DFT results

Task: estimate the r²SCAN result for the Zr(3d) photoemission peak of BiZr (Cmcm) (reference: zirconium, in space group 194).
Answer: EB referred to the Fermi level 179.18 eV, chemical shift of the core level 0.38 eV, core-level shift excluding final-state screening 0.50 eV and core-level shift due to final-state effects -0.11 eV

Task: estimate the r2SCAN with spin–orbit coupling result for p-type carriers in Al2Ru (Fddd) (remark: The undoped crystal's own electrons and holes change the coefficient by 10 μV/K or more up to 10¹⁸ per cm³ at 300 K, up to 10¹⁹ at 600 K and up to 10¹⁹ at 900 K, and the second set's often at heavier doping and lower temperature too. Those values hang on the gap, and on giving electrons and holes the same relaxation time. HSE06 gives these bands a gap of 0.58 eV).
Answer: S (900 K, doping 1e+18 cm⁻³) 76 μV/K, S (900 K, doping 1e+19 cm⁻³) 93 μV/K and S (900 K, doping 1e+20 cm⁻³) 105 μV/K

Q: What does r²SCAN give for Zr2Pd2GaBi (I-42d) (at 600 K)?
A: The median mean free path of heat-carrying phonons is 42 nm, the median group velocity of heat-carrying phonons is 2.3 km/s and the median lifetime of heat-carrying phonons is 13 ps.

Q: What does r2SCAN with spin–orbit coupling give for holes in Sr2TiO4 (P21/c) (remark: The holes are so heavy that they may hop rather than move in bands, which the calculation assumes)?
A: The S (600 K, doping 1e+18 cm⁻³) is 780 μV/K, the S (600 K, doping 1e+19 cm⁻³) is 582 μV/K, the S (600 K, doping 1e+20 cm⁻³) is 384 μV/K and the S (600 K, doping 1e+21 cm⁻³) is 188 μV/K.

Task: estimate the HSE06 result for Na3ThP3O11 (P-1).
Answer: ε∞ 2.65, index of refraction 1.63, birefringence 0.024, reflectivity below the band gap 0.057 and electronic part of the polarisability (αel) 19.2 Å³ per formula unit

Q: What does r2SCAN with spin–orbit coupling give for Sr3Ca3As4P2 (P-62m) (remark: The undoped crystal's own electrons and holes change the coefficient by 10 μV/K or more up to 10¹⁹ per cm³ at 600 K and up to 10²⁰ at 900 K, and the second set's often at heavier doping and lower temperature too. Those values, of which some even have their sign reversed, hang on the gap, and on giving electrons and holes the same relaxation time. r2SCAN usually makes a gap too narrow. HSE06 gives these bands a gap of 0.65 eV)?
A: The Seebeck tensor component Saa at 300 K without doping is 337 μV/K, the Seebeck tensor component Saa at 600 K without doping is 264 μV/K, the Seebeck tensor component Saa at 900 K without doping is 255 μV/K, the Sc (undoped, 300 K) is -508 μV/K, the Sc (undoped, 600 K) is -343 μV/K and the Sc (undoped, 900 K) is -292 μV/K.

Q: What does r²SCAN give for ScYO2Te (P2_1/m)?
A: The wavenumber of the most intense Raman band is 93 cm^-1, the area fraction of the most intense Raman line in per cent is 16, the Raman scattering efficiency of the most intense mode is 200 ×10⁻⁹ per cm per sr, the total Raman scattering efficiency is 1200 ×10⁻⁹ per cm per sr and the mean optical dielectric constant is 6.24.

Q: What does r2SCAN+rVV10 give for Hg2SiTe4 (I-4)?
A: The one-dimensional r.m.s. amplitude of vibration of mercury atoms at 298 K is 0.160 Å, the one-dimensional r.m.s. amplitude of vibration of silicon atoms at 298 K is 0.112 Å and the one-dimensional r.m.s. amplitude of vibration of tellurium atoms at 298 K is 0.122 Å.